Q: What does RPBE//rev-vdW-DF2 give for HCO adsorbed on Ir(111) precovered with 3.9 CO per nm² (1.03 nm² cell) (remark: the same calculation in rev-vdW-DF2 missed its lab check on clean surfaces)?
A: The formation energy relative to CH4(g), H2O(g) and H2(g) is 2.11 eV and the E_ads − E_ads(clean surface), positive if weaker is 0.32 eV.

Q: What does r2SCAN ΔSCF on r2SCAN+rVV10 geometries give for a surface Zr atom (bonded to 6 O, and to O of the adsorbate; 0.8 Å below the adsorbate-free surface's top heavy atom) beside adsorbed atomic O on bare, unpassivated (-111) surface of the monoclinic polymorph of ZrO2 (θ = 0.75 nm⁻²) (remark: its lab check passed, but had no case like this; less sure for a transition metal in a compound)?
A: The ΔBE(Zr 3d5/2) vs. the substrate peak is -0.11 eV, the initial-state contribution to the substrate-referenced zirconium 3d5/2 binding-energy shift is -0.25 eV and the final-state (screening) contribution to the Zr 3d5/2 binding energy shift from the substrate line is 0.14 eV.

Q: What does ωB97X-D3(BJ) give for the gas-phase protolysis ReF6 + HN(CH3)2 → Re(N(CH3)2)F5 + HF?
A: The d(Re-F) for the reacting bond of reactant 1 is 1.82 Å, the Mayer bond order (MBO) of the reactive Re–F bond in the first reactant is 1.07, the Hirshfeld atomic charge on rhenium in reactant 1 is 0.92 e, the reacting H-N bond distance in reactant 2 is 1.01 Å and the BO_Mayer(H–N) of the reacting bond in reactant 2 is 0.98.

Task: estimate the LAK on r2SCAN geometries result for a Zn atom (bonded to 4 O; 2.57 Å from the defect) at interstitial H (charge +1; as a hydroxyl; nearest metals Zn at 2.4 Å, Zn at 2.4 Å, Zn at 2.5 Å, Zn at 2.6 Å and In at 2.6 Å) in amorphous In-Zn-O with In:Zn = 1:2 (remark: such values missed their lab check; a learned potential made the glass).
Answer: zinc-67 quadrupolar coupling C_Q 30.5 MHz

Q: What does DD-PBE0 on HSE06 geometries give for Si-site Mg paired with Si-site Al in β-trisilicon tetranitride (charge 0, spin 1/2, about C1 symmetry, nucleus: Mg with 4 N at 1.91 to 2.05 Å, part of the defect, 2.05 Å from the atom with the most spin)?
A: The ²⁵Mg nuclear quadrupole coupling constant is -17.5 MHz and the site spin magnetisation (Voronoi-cell integration) is -0.003 electrons.

Task: estimate the r2SCAN with semicore states result for a Zn atom (bonded to 4 O at 1.88 to 2.04 Å) in a-InGaZnO (In:Ga:Zn = 4:1:1) (quenched, defect-free, sample ID 7) (remark: such values missed their lab check; a learned potential made the glass).
Answer: zinc-67 quadrupolar coupling C_Q 27.2 MHz

Task: estimate the DFT (PBEsol) result for the band of the Ga-O stretch of O bonded to Ga and Si (mixed with the symmetric Si-O stretch of O bonded to Ga and Si; the lower in wavenumber of 2 such; one mode per cell) at the reacting site after the step O-H* + O-SiMe2(NMe2)* → (O)2SiMe2* + HNMe2 (earlier: SiMe2(NMe2)2 binds at O-H and loses NMe2 as HNMe2) on amorphous InGaZnO4 with 6.9 OH per nm² (1.2 nm² cell) (remark: not checked against measurements; one small patch, and a learned potential made the glass; the product may have lower forms).
Answer: IR band intensity per simulation cell (electric field along the surface normal) 17 km/mol

Task: estimate the RPBE//rev-vdW-DF2 result for the reaction Ru(PhEt)(chd)* → Ru(cyclo[C(CH2CH2)CHCHCHCHCH])(chd)* + H* on Ru(10-15) precovered with 5.9 NH per nm² (1.69 nm² cell, PhEt: ethylbenzene, chd: 1,3-cyclohexadiene) (remark: a bond is so stretched that an adsorbate may be little more than its pieces; the layer rearranges into a higher form than its reference, and a lower one may exist; an adsorbate's ring lies on the surface, and has nearly left its metal; it may split as it lands; the search may have missed a lower arrangement of the layer; the reactant is unbound in this method, so this means little).
Answer: barrier height from the adsorbed reactant to the transition state 1.17 eV

Task: estimate the ωB97M-V//ωB97X-D3(BJ) result for the gas-phase dissociative ionization e⁻ + SbCl2(OSiMe3) → SbCl2 + OSiMe3⁺ (rearranged) + 2 e⁻ (remark: not checked against measurements).
Answer: thermochemical threshold at 0 K 9.78 eV

Q: What does G0W0@ωB97X-D3(BJ)//ωB97X-D3(BJ) give for gaseous P(SiH3)2 (name: bis(silyl)phosphorus) (remark: not checked against measurements)?
A: The binding energy of occupied level 7, counted from the highest, with levels of like energy grouped is 13.2 eV, the binding energy of occupied level 8, counted from the highest, with levels of like energy grouped is 13.3 eV, the binding energy of occupied level 9, counted from the highest, with levels of like energy grouped is 16.3 eV, the binding energy of occupied level 10, counted from the highest, with levels of like energy grouped is 16.8 eV, the binding energy of occupied level 11, counted from the highest, with levels of like energy grouped is 17.9 eV and the binding energy of occupied level 12, counted from the highest, with levels of like energy grouped is 19.9 eV.

Task: estimate the r2SCAN+rVV10 result for initially bare monoclinic WO3(001), after replacing 0.9 O per nm² by S (1.08 nm² cell).
Answer: surface-modification-induced change in vacuum level relative to the electrostatic potential at the slab center -0.23 eV

Q: What does r2SCAN+rVV10//rev-vdW-DF2 give for the reaction Al(CH3CH(CH2)CH3)3* → Al(CH3CH(CH2)CH3)2* + CH3CH(CH2)CH3* on Al/Ni-terminated NiAl(110) precovered with 2.4 Me-amd per nm² (1.64 nm² cell, Me-amd: N,N'-dimethylacetamidinate) (remark: the same calculation in rev-vdW-DF2 missed its lab check on clean surfaces' barriers; it may split as it lands; the layer rearranges into a higher form than its reference, and a lower one may exist)?
A: The barrier height from the adsorbed reactant to the transition state is 0.32 eV.

Task: estimate the LAK with a full core hole on r2SCAN geometries result for an O atom (neighbours Ga at 1.86 Å (which has 4 O), In at 2.03 Å (4 O), Zn at 2.07 Å (4 O); 2.88 Å from the defect) at an O vacancy (charge +2; the missing O was bonded to 4 In; nearest metals In at 2.2 Å, In at 2.5 Å, In at 2.6 Å, In at 2.7 Å and In at 3.1 Å) in a-InGaZnO (In:Ga:Zn = 3:1:1) (1 eV broadening applied, energy calibrant: measured ZnO peak) (remark: not checked against measurements; a learned potential made the glass).
Answer: peak absorption cross section at the oxygen K edge (1st peak out of 4) 0.27 Mb, σ_peak (O K-edge, 2nd of 4 peaks) 1.04 Mb, O K-edge absorption cross section at the 3rd of 4 peaks 0.55 Mb and σ_peak (O K-edge, peak 4 of 4) 0.48 Mb

Q: What does harmonic transition-state theory on r2SCAN+rVV10//rev-vdW-DF2 give for the reaction CH2C(C)NCCHN* → CHC(C)NCCHN* + H* on Co/Si-terminated CoSi2(110) (remark: the same calculation in rev-vdW-DF2 missed its lab check on barriers)?
A: The log10(kf/s⁻¹) at 200 °C is 7.5, the log10(kf/s⁻¹) at 300 °C is 8.5, the log10(kf/s⁻¹) at 400 °C is 9.2 and the log10 kb (s⁻¹ per site, unit coverages) at 300 °C is 9.2.

Task: estimate the harmonic transition-state theory on r2SCAN+rVV10//rev-vdW-DF2 result for the reaction SiH2Cl2* → SiH2Cl* + Cl* on Si-terminated TaSi2(10-12) precovered with 9.2 Cl per nm² (slab area 1.53 × 10⁻¹⁴ cm² per cell) (remark: the same calculation in rev-vdW-DF2 missed its lab check on clean surfaces' barriers; the surface itself rearranges; the layer rearranges into a lower form than its reference; it may split as it lands; the layer has a lower arrangement that the search missed; counts from the reactant's rearranged layer; the top may be too high, as its layer is in a higher form than the reactant's; may include a further rebuilding of the surface; the layer is metastable; only an estimate, as no saddle converged).
Answer: log10(kf/s⁻¹) at 200 °C -20.9, log10(kf/s⁻¹) at 300 °C -15.5 and log10(kf/s⁻¹) at 400 °C -11.7

Q: What does DFT (r2SCAN) give for an interstitial F atom paired with Si-site Be in 4H-carborundum (lowest formation energy configuration for each q) (remark: not checked against measurements)?
A: The relaxation volume in charge state 0 is 9.0 Å3, the slope of the defect formation energy versus biaxial strain in the (001) plane (tensile positive) for charge state 0 is -122 meV/%, the strain derivative of the defect formation energy for uniaxial stress along [100] (tensile strain positive), charge state 0, minimum over defect orientations is -67 meV/% and the rate of change of the formation energy with uniaxial-stress tensile strain along [100], q = 0, highest value over orientations is -13 meV/%.

Task: estimate the binary-encounter-Bethe (BEB) theory on G0W0 levels//ωB97X-D3(BJ) result for gaseous Sn(OtBu) (name: (tert-butoxo)tin) (remark: this method missed its lab check).
Answer: maximum total electron ionization cross section σ_max 18.2 Å²

Task: estimate the BEEF-vdW on rev-vdW-DF2 geometries result for an ordered monolayer of the phosphonic acid C6H7O3P (R-PO(OH)2 → RPO3* + H2, R = phenyl) on pristine (111) facet of Ni (packing density 3.85 molecules/nm², 2 per supercell) (remark: this kind of calculation missed its lab check; such changes were mostly too negative).
Answer: ΔΦ -1.06 eV

Q: What does HISS give for a Si dangling bond (backed by two Si and one Ge, a centre of the Pb family) with added Br near the interface of SiO2/Si0.75Ge0.25(001) strained to Si (in the Si0.75Ge0.25, 0.9 Å away from interface 1) (remark: one site in one model; the site was built around H, so may be tight; a lower structure may be missing; not checked against measurements)?
A: The dissociation energy for release of a free Br atom, defect charge q = 0 in both initial and final states is 3.20 eV, the binding energy with respect to free atomic bromine (positive if favorable) for a Fermi level at the Si0.75Ge0.25 valence band edge is 3.20 eV, the energy released on binding a free Br atom with the Fermi level in the middle of the Si0.75Ge0.25 band gap is 3.20 eV and the Eb vs. free Br atom (EF = Ec of Si0.75Ge0.25, > 0 if bound) is 2.92 eV.

Task: estimate the r2SCAN ΔSCF on HSE06 geometries result for an As atom (bonded to 1 Al at 2.42 Å and 3 Ga at 2.45 to 2.49 Å; 4.1 Å from the defect's centre; 4.9 Å into the Al0.25Ga0.75As from the interface) at Ga on As's site (charge -2; 5.0 Å into the Al0.25Ga0.75As from the interface) in a stack of pseudomorphic Al0.25Ga0.75As layer on a GaAs(001) substrate (remark: atoms' shifts narrowly missed their lab check; one small model of the interface; the alloy is an ordered stand-in).
Answer: As 3d chemical shift relative to the same atom in the absence of the defect -0.60 eV

Task: estimate the DFT (r2SCAN) result for a hydroxyl's H at interstitial H (charge +1) in a-InGaZnO (In:Ga:Zn = 2:1:3) (remark: such values missed their lab check, which had only other elements; a learned potential made the glass; some sites include a lasting rearrangement of the glass).
Answer: size of the quadrupole coupling C_Q of ²H (mean over the 5 sites where its O is bonded to 1 In, 1 Ga and 1 Zn) 0.248 MHz, mean magnitude of the ²H quadrupolar coupling constant C_Q over the 5 sites whose O is bonded to 1 In and 2 Zn 0.202 MHz and average of abs(C_Q) for hydrogen-2 over the 5 sites where the O it is bound to is bonded to 3 Zn 0.229 MHz

Task: estimate the PBE0-D3(BJ)//ωB97X-D3(BJ) result for an intermediate of the gas-phase ligand exchange Ta(N(CH3)2)5 + SiH2Cl2 → TaH(N(CH3)2)4 + SiHCl2N(CH3)2 (singlet, with both the reactant and the product bonds) (remark: not checked against measurements).
Answer: enthalpy at 298 K with respect to the infinitely separated reactants -30.4 kJ mol⁻¹

Q: What does RPBE give for Zn/Pd(111) (single adatom, B step, triangular microfacet) (remark: the same calculation in r2SCAN+rVV10 missed its lab check on metal adatoms; the slab's magnetism may be an artefact)?
A: The Ead at the lower side of the step edge (isolated-atom reference, negative = stable) is -1.888 eV.

Q: What does DFT (r2SCAN) give for interstitial B in BN in F-43m (charge 0, C2v symmetry, local vibrational mode: the 3rd highest of 3) (remark: may lie within the host's longitudinal optical band)?
A: The mode frequency (harmonic) is 1361 cm⁻¹ and the harmonic local-mode frequency with boron-10 substituted for the defect's boron-11 atom is 1391 cm⁻¹.

Q: What does r2SCAN ΔSCF give for P-site S paired with P-site N in 3C-gallium(III) phosphide (charge +1, atom: S with 4 Ga at 2.43 to 2.52 Å, part of the defect) (remark: such values missed their lab check, which had only other elements; one k-point can split like atoms by about 0.3 eV)?
A: The S 2p core-level shift with respect to S_P in the +1 charge state is -0.09 eV, the S 2p initial-state CLS vs. S_P (q = +1) is -0.08 eV and the final-state component of the S 2p CLS (vs. S_P with q = +1) is -0.01 eV.

Task: estimate the r2SCAN+rVV10 result for tetragonal (P42/nmc) Hf0.5Zr0.5O2 with Ti on 12.5% of the cation sites (clamped to the polar phase's (001) plane at -2% biaxial strain, in its own lowest orientation, one quasi-random Hf14Zr14Ti4O64 cell) (remark: the tetragonal cell is distorted, and is tetragonal only on average).
Answer: V/N_cation 33.11 Å3 and (σxx + σyy)/2 with z along the plane normal, tensile positive -4.2 GPa

Task: estimate the DD-PBE0 on r2SCAN geometries result for an excess Ru atom in non-crystalline ZrSiO4 (average of the lowest-energy sites of the cells) (remark: not checked against measurements; a learned potential made the glass).
Answer: (4+/3+) level relative to the valence band maximum 1.92 eV, (3+/2+) level relative to the valence band maximum 2.87 eV, (2+/+) level relative to the valence band maximum 3.83 eV, (+/0) level relative to the valence band maximum 4.48 eV and (0/−) level relative to the valence band maximum 5.15 eV

Q: What does r2SCAN on HSE06 geometries give for Sn-site Ga paired with O-site F in rutile stannic oxide in P4_2/mnm, tetragonal (charge +1, spin 1/2, about Cs symmetry, nucleus: Sn with 6 O at 2.05 to 2.10 Å, 4.71 Å from the atom with the most spin, mean of 2 alike)?
A: The site spin magnetisation (Voronoi-cell integration) is 0.000 electrons.

Task: estimate the DFT (r2SCAN) result for an O atom in an interstitial position near the boundary between monoclinic HfO2(001) and amorphous SiO2 (6.3 Å into the monoclinic HfO2 from interface 1, bonded to 3 Hf + 1 O at charge +2, bonded to 3 Hf at charge -2) (remark: one site in one model; shallow levels aren't counted; the defect moves or rebonds away from this site; its depth differs with its charge).
Answer: lowest-energy charge state with the Fermi level at the valence-band maximum of monoclinic HfO2 2 e and defect charge state favoured when the Fermi level sits at the conduction-band minimum of m-HfO2 -2 e

Task: estimate the r2SCAN on HSE06 geometries result for La-site Cu in hexagonal lanthanum(III) oxide in P-3m1, trigonal (charge -1, spin 1/2, about Cs symmetry, nucleus: O with 1 Cu at 2.05 Å and 3 La at 2.35 to 2.38 Å, 2.05 Å from the atom with the most spin) (remark: in a test radical the isotropic part was over 25% off the all-electron value).
Answer: isotropic part of the ¹⁷O hyperfine tensor -47.5 MHz and electron–nuclear dipolar coupling constant T for ¹⁷O (A∥ = A_iso + 2T) -17.2 MHz

Task: estimate the r2SCAN+rVV10 result for the reaction Hf-O + NH3 → Hf-NH2 + H-O of one molecule with one Hf-O bond in HfAl2O5 (amorphous) (attack on Hf bonded to 6 O, cleaving one 1.96 Å bond to O that bridges 2 Hf at 139°, site chosen for low product energy) (remark: barely checked against measurements; a learned potential made the glass; other bonds change too; probably about 0.2 eV too low, to judge by coupled cluster on molecules; the search is unsure in glasses with a metal; includes the molecule's move from another atom, where it may react more easily; leaves out any barrier to the bond's final parting).
Answer: activation energy relative to the molecule's lowest-energy state next to the bond 1.02 eV

Q: What does HSE06 on r2SCAN geometries give for Ni on Ga's site at the Ga core of the Frank partial of vacancy type in GaAs in F-43m (Burgers vector 1/3⟨111⟩, line along ⟨110⟩, fault plane (111), lowest core structure found, one defect per 16.0 Å of line) (remark: not checked against measurements)?
A: The lowest-formation-energy charge state in the dislocation core, EF at midgap is 0.00 e, the equilibrium charge state q in the bulk for EF = E_VBM + Eg/2 is -1 e, the (0/-2) transition level above the bulk valence band maximum for the defect at the dislocation core is 0.73 eV, the Fermi level above the bulk VBM at which the defect in the bulk changes between charge states 0 and -1 is 0.11 eV and the Fermi level above the bulk VBM at which the defect in the bulk changes between charge states -1 and -2 is 1.26 eV.